Calculated properties

Fe3CoNi2Zn2N2 [No. 69]
functional: GGA-PBEsol
mean density of states in a window of roughly ±0.4 eV centred on E_F: 0.898 states/eV per atom
spin polarisation of the electronic states near the Fermi level: -26.75 %
shear modulus (VRH average): 88.61 GPa
Young's modulus E in the Hill approximation: 229.4 GPa
highest Gamma-point phonon wavenumber of the calculated cell: 727.2 1/cm
maximum local spin moment: 1.684 μ_B

VMo3Cu4Al4 [No. 107], external pressure of 8 GPa
functional: LDA
mean density of states in a window of roughly ±0.4 eV centred on E_F: 0.488 states/eV per atom

Zr8TaW [No. 2]
functional: GGA-PBEsol
mean density of states in a window of roughly ±0.4 eV centred on E_F: 1.384 states/eV per atom
shear modulus (VRH average): 33.83 GPa
Young's modulus E in the Hill approximation: 91.58 GPa
highest Gamma-point phonon wavenumber of the calculated cell: 187.0 1/cm
Poisson's ratio (Hill): 0.353
longitudinal wave speed c_L in a polycrystal: 4.144 km/s

SrAgIBr5 [No. 1]
functional: LDA
mean density of states in a window of roughly ±0.4 eV centred on E_F: 0.389 states/eV per atom
mixing energy relative to SrAgBr6 and SrAgI6 in the P-1 structure: 27.04 meV per atom